First-principles data

[r2SCAN] GaP, Ga-site Rh (Rh_Ga) (remark: this charge state isn't settled): Bader charge of the Rh atom (defect charge -1) = -0.09 e, Bader charge of the Rh atom (defect charge -2) = -0.12 e
[rev-vdW-DF2] Si2H6(ads) → SiH3SiH2(ads) + H(ads) on Ru(10-15) at an O precoverage of 8.9 nm⁻², 1.35 nm² cell (remark: this method missed its lab check on clean surfaces' barriers; the layer rearranges into a higher form than its reference, and a lower one may exist; an adsorbate has partly split; an adsorbed state may be short-lived; the search may have missed a lower arrangement of the layer; the barrier may be too low, as DFT didn't follow the whole path): reverse activation barrier from the separately adsorbed products = 1.29 eV
[detailed balance with unit sticking on optB88-vdW//rev-vdW-DF2] Al(C2H5)Cl2 on Al-terminated D0₂₃-ZrAl3(110) (remark: the same calculation in rev-vdW-DF2 missed its lab check on binding energies): log10 of the desorption rate constant in s⁻¹ (200 °C) = -3.0, log10 of the desorption rate constant in s⁻¹ (300 °C) = 0.6, log10 of the desorption rate constant in s⁻¹ (400 °C) = 3.0
[optB88-vdW//rev-vdW-DF2] decomposition of Mo(C6H6)2* to Mo(C6H6)* + C6H6* on t-MoSi2(112) with Si termination and a precoverage of 19.4 Mo/nm², 1.65 nm² cell (remark: the same calculation in rev-vdW-DF2 missed its lab check on clean surfaces' barriers; the barrier may be far too high, as the path may not begin at the reactant's lowest pose; the surface itself rearranges; only an estimate, as no saddle converged): energy of the transition state relative to the gas-phase reactant = -4.51 eV